First-principles data

Crystal  Symmetry  Case  lab value  Functional  Result
Mo4S7Se  P3m1  -  -  SCAN  calculated largest energy gap near the Fermi level 0.630 eV; calculated gap between the highest occupied and lowest unoccupied levels 0.630 eV
Y2TaNbO8  C2  neutral antisite Ta on the Nb sublattice, 48 atoms per supercell  -  PBEsol  calculated largest energy gap near the Fermi level 3.700 eV; calculated gap between the highest occupied and lowest unoccupied levels 3.700 eV
GeSi7  Cm  Al on the Si site (site 4 of 7), 2.38% Al substitution  -  r2SCAN  calculated largest energy gap near the Fermi level 0.684 eV; calculated gap between the highest occupied and lowest unoccupied levels 0.000 eV
diamond (carbon)  -  substitutional N atom, on 1 of 54 sublattice sites  undoped C (diamond, Fd-3m): band gap 5.5 eV (bulk)  PBE  calculated largest energy gap near the Fermi level 3.138 eV; calculated gap between the highest occupied and lowest unoccupied levels 0.000 eV
α-cristobalite silica  P41212  neutral missing Si atom, 24 atoms per supercell  undoped SiO2 (phase not stated): band gap 9.0 eV (indirect)  WC  calculated largest energy gap near the Fermi level 4.337 eV; calculated gap between the highest occupied and lowest unoccupied levels 0.701 eV
WMo3S8  Pmm2  -  -  HSE06  calculated largest energy gap near the Fermi level 1.347 eV; calculated gap between the highest occupied and lowest unoccupied levels 1.347 eV
InAlS3  R32  Zn on the In site, on 1 of 6 sublattice sites  -  PBE+D3(BJ)  calculated largest energy gap near the Fermi level 1.375 eV; calculated gap between the highest occupied and lowest unoccupied levels 0.000 eV
Cd3Zn3Se2Te4  P3m1  neutral missing Te atom (site 3 of 4), 36 atoms per supercell  -  HSE06@PBE  calculated largest energy gap near the Fermi level 0.897 eV; calculated gap between the highest occupied and lowest unoccupied levels 0.897 eV
niobium pentoxide  Pbam  W on the Nb site, on 1 of 8 sublattice sites  Nb2O5 (phase not stated): band gap 3.4 eV (n-type)  PBEsol  calculated largest energy gap near the Fermi level 2.532 eV; calculated gap between the highest occupied and lowest unoccupied levels 0.000 eV
Nb2HfO6  P42/mnm  neutral missing Hf atom, 36 atoms per supercell  -  HSE06  calculated largest energy gap near the Fermi level 2.340 eV; calculated gap between the highest occupied and lowest unoccupied levels 0.000 eV
wurtzite AlP  P63mc  -  AlP (F-43m): band gap 2.45 eV (300 K, indirect)  HSE06@PBE  calculated largest energy gap near the Fermi level 2.770 eV; calculated gap between the highest occupied and lowest unoccupied levels 2.770 eV
Ge3Si3N8  Cc  Sb on the Ge site (site 1 of 3), on 1 of 6 sublattice sites  -  HSEsol  calculated largest energy gap near the Fermi level 1.544 eV; calculated gap between the highest occupied and lowest unoccupied levels 0.992 eV; total magnetic moment per cell 1 μB; maximum local spin moment 0.147 μB